cobalt zirconium sulfide (CoZr3S6) in R-3 by r2SCAN => average Bader volume of Co 11.2 Å3, average Bader volume of Zr 12.6 Å3, average Bader volume of S 24.9 Å3
Lu2TiO5 in Pnma by r2SCAN => ΔE_hull 0.0 meV/atom, cohesive energy 7.14 eV/atom, mass per unit volume 7.76 g/cm³